| Formula | Case | Method | Remark | Passivation reaction energy (negative if exothermic) exchanging atoms with N2 molecules and H2 molecules, Fermi level at mid-gap of amorphous In2O3 [eV] | Energy change on passivating with NH3 and liberating H2 (negative if exothermic), E_F at mid-gap of amorphous In2O3 [eV] |
|---|---|---|---|---|---|
| O vacancy decorated with NH near the interface of amorphous HfO2 on amorphous In2O3 | in the amorphous In2O3, 1.3 Å away from interface 1 | r2SCAN | one site in one model; a nearby site is lower; a lower state of another sort isn't counted; a lower structure may be missing; the passivant doesn't stay bonded at the defect; the defect moves or rebonds away from this site; includes a wider rearrangement of the stack; an unsure charge correction; its depth differs with its charge; not checked against measurements | -0.87 | 0.12 |